First-principles data

Compound & Space group & System & Functional & Remark & Work function [eV] \\
\hline
C6NbZr5 (010) & C2/m, No. 12 & 9.8 Å film & r2SCAN+SOC & - & 2.95 \\
CaRhSi (100) & P4/nmm, No. 129 & 8.2 Å film & DFT-HSE06 & doubtful & 3.47 \\
Hf5Zn3 (110) & P4/mmm, No. 123 & 11.3 Å film & DFT-PBEsol & - & 4.23 \\
Sc5AuCu4 & P4/mmm & (101) surface, 12.7 Å film & DFT-HSE06 & - & 3.55 \\